Calculated properties

Q: What does r2SCAN give for monoclinic MnPd5 (C2/m) (remark: not the ground state)?
A: The density is 10.88 g/cm³, the mean distance to the closest neighbouring atom is 2.757 Å, the unit-cell parameter a is 4.779 Å, the lattice parameter b is 8.331 Å, the lattice constant c is 4.774 Å and the β (conventional cell) is 109.5 deg.

Task: estimate the PBEsol result for β-disodium disulfide (P63/mmc).
Answer: density 2.119 g/cm³, mean distance to the closest neighbouring atom 2.512 Å, unit-cell parameter a 4.456 Å, lattice constant c 10.04 Å and nearest-neighbor distance averaged over S atoms 2.158 Å
Experimentally, it has a density of 2.05 g/cm³ (β, Li2O2 type) and a = 4.494, c = 10.228 Å (β, Li2O2 type, X-ray diffraction).

Task: estimate the PBEsol result for monoclinic La6SbBi2As3 (C2).
Answer: density 7.020 g/cm³, mean distance to the closest neighbouring atom 3.087 Å, unit-cell parameter a 7.740 Å, lattice parameter b 13.42 Å, lattice constant c 7.734 Å and β (conventional cell) 109.8 deg

Q: What does r2SCAN give for monoclinic LiHfZrN3 (C2/m)?
A: The density is 7.571 g/cm³, the mean distance to the closest neighbouring atom is 2.172 Å, the unit-cell parameter a is 16.43 Å, the lattice parameter b is 3.228 Å, the lattice constant c is 5.600 Å and the β (conventional cell) is 109.7 deg.

Q: What does r2SCAN give for monoclinic La2Pd7PtAl6 (Pm)?
A: The density is 8.089 g/cm³, the mean distance to the closest neighbouring atom is 2.619 Å, the unit-cell parameter a is 7.414 Å, the lattice parameter b is 4.278 Å, the lattice constant c is 9.264 Å and the β (conventional cell) is 105.4 deg.

Q: What does r2SCAN give for tetragonal Zn2CdInGa2 (P4mm)?
A: The density is 7.211 g/cm³, the mean distance to the closest neighbouring atom is 2.685 Å, the average nearest-neighbor distance around In (CN = 5) is 2.927 Å and the average nearest-neighbor distance around Cd (CN = 5) is 2.927 Å.

Q: What does r2SCAN give for monoclinic Bi2Sb2AsP3 (Cm)?
A: The density is 6.651 g/cm³, the mean distance to the closest neighbouring atom is 2.654 Å, the unit-cell parameter a is 8.649 Å, the lattice parameter b is 8.089 Å, the lattice constant c is 7.015 Å and the β (conventional cell) is 122.5 deg.

Task: estimate the PBEsol result for Mg2Hg2STe3 (Pm).
Answer: density 5.743 g/cm³, mean distance to the closest neighbouring atom 2.676 Å, unit-cell parameter a 7.656 Å, lattice parameter b 4.481 Å, lattice constant c 14.85 Å and β (conventional cell) 101.1 deg

Q: What does PBEsol give for Pb3STeSe (C2/m)?
A: The density is 8.196 g/cm³, the mean distance to the closest neighbouring atom is 3.033 Å, the unit-cell parameter a is 22.56 Å, the lattice parameter b is 4.350 Å, the lattice constant c is 7.532 Å and the β (conventional cell) is 109.4 deg.

Task: estimate the r2SCAN result for orthorhombic Ca2Au3Ag (Fmmm).
Answer: density 9.444 g/cm³, mean distance to the closest neighbouring atom 2.871 Å, unit-cell parameter a 7.187 Å, lattice parameter b 9.412 Å, lattice constant c 16.20 Å and average nearest-neighbor distance around Ca (CN = 12) 3.250 Å

Q: What does PBEsol give for hexagonal Hf6VSb2 (P-62m)?
A: The density is 12.27 g/cm³, the mean distance to the closest neighbouring atom is 2.808 Å, the unit-cell parameter a is 7.636 Å, the lattice constant c is 3.660 Å and the average nearest-neighbor distance around Hf (CN = 2) is 2.795 Å.

Task: estimate the HSE06 result for triclinic Mg3Zn4CdS2Se2Te4 (P1).
Answer: density 4.534 g/cm³, mean distance to the closest neighbouring atom 2.507 Å, unit-cell parameter a 5.990 Å, lattice parameter b 5.990 Å, lattice constant c 12.04 Å and average nearest-neighbor distance around Cd (CN = 4) 2.707 Å

Q: What does r2SCAN give for Ru16SiGe (C2/m)?
A: The density is 11.62 g/cm³, the mean distance to the closest neighbouring atom is 2.605 Å, the unit-cell parameter a is 8.895 Å, the lattice parameter b is 8.048 Å, the lattice constant c is 7.584 Å and the β (conventional cell) is 115.2 deg.

Task: estimate the r2SCAN result for orthorhombic Cu2Pt3Ag4 (Imm2).
Answer: density 13.75 g/cm³, mean distance to the closest neighbouring atom 2.744 Å, unit-cell parameter a 3.894 Å, lattice parameter b 8.416 Å, lattice constant c 8.431 Å and average nearest-neighbor distance around Pt (CN = 12) 2.783 Å

Task: estimate the r2SCAN result for tetragonal Y4InS3 (I4/mmm).
Answer: density 5.010 g/cm³, mean distance to the closest neighbouring atom 2.823 Å, unit-cell parameter a 5.734 Å, lattice constant c 11.43 Å and average nearest-neighbor distance around S (CN = 6) 2.854 Å

Q: What does r2SCAN give for monoclinic In4Al5GaAs8Bi2 (C2)?
A: The density is 5.229 g/cm³, the mean distance to the closest neighbouring atom is 2.542 Å, the unit-cell parameter a is 5.975 Å, the lattice parameter b is 29.92 Å, the lattice constant c is 5.974 Å and the β (conventional cell) is 90.00 deg.

Task: estimate the r2SCAN result for tetragonal La4Sn3PbO4 (I4mm).
Answer: density 6.913 g/cm³, mean distance to the closest neighbouring atom 2.634 Å, unit-cell parameter a 5.810 Å, lattice constant c 16.83 Å, average nearest-neighbor distance around Sn (CN = 4) 3.150 Å and average nearest-neighbor distance around Pb (CN = 4) 3.160 Å

Task: estimate the r2SCAN result for Mg6BiSbN (F-43m).
Answer: density 4.566 g/cm³, mean distance to the closest neighbouring atom 2.389 Å, unit-cell parameter a 8.936 Å, average nearest-neighbor distance around Bi (CN = 12) 3.160 Å and average nearest-neighbor distance around Sb (CN = 12) 3.160 Å

Task: estimate the r2SCAN result for orthorhombic Nb4Mo2Si3Ge (Amm2).
Answer: density 7.696 g/cm³, mean distance to the closest neighbouring atom 2.526 Å, unit-cell parameter a 3.547 Å, lattice parameter b 9.363 Å, lattice constant c 9.361 Å and average nearest-neighbor distance around Si (CN = 9) 2.601 Å

Q: What does r2SCAN give for orthorhombic Sn3Ge2 (Imm2)?
A: The density is 5.557 g/cm³, the mean distance to the closest neighbouring atom is 2.627 Å, the unit-cell parameter a is 4.392 Å, the lattice parameter b is 22.05 Å, the lattice constant c is 6.188 Å and the average nearest-neighbor distance around Ge (CN = 4) is 2.600 Å.

Task: estimate the HSE06 result for rhombohedral Ba3Be3AsP2H3 (R3).
Answer: density 4.577 g/cm³, mean distance to the closest neighbouring atom 1.928 Å, unit-cell parameter a 6.993 Å, lattice constant c 14.88 Å, average nearest-neighbor distance around P (CN = 3) 2.329 Å and average nearest-neighbor distance around As (CN = 3) 2.436 Å

Q: What does PBEsol give for monoclinic La3Y5Ge3Se5 (Cm)?
A: The density is 5.977 g/cm³, the mean distance to the closest neighbouring atom is 2.895 Å, the unit-cell parameter a is 14.41 Å, the lattice parameter b is 8.350 Å, the lattice constant c is 8.329 Å and the β (conventional cell) is 125.2 deg.

Task: estimate the r2SCAN result for Li3Zn5Ag6 (Amm2).
Answer: density 7.774 g/cm³, mean distance to the closest neighbouring atom 2.689 Å, unit-cell parameter a 4.530 Å, lattice parameter b 4.534 Å, lattice constant c 20.70 Å and average nearest-neighbor distance around Li (CN = 14) 2.873 Å

Task: estimate the HSE06 result for cubic BaPbAlBiO6 (F-43m).
Answer: density 8.651 g/cm³, mean distance to the closest neighbouring atom 2.133 Å, unit-cell parameter a 8.038 Å, average nearest-neighbor distance around Ba (CN = 12) 2.843 Å and average nearest-neighbor distance around Pb (CN = 12) 2.843 Å